Computed values

Within SevenNet-l3i5 (machine-learned potential), ordered CdS0.2Se0.2Te0.6 in #160 (R3m order with 7% unlike pairs) is found to have an E_rel (reference: R3m ordering, 14% unlike pairs) of 0.334 meV per atom.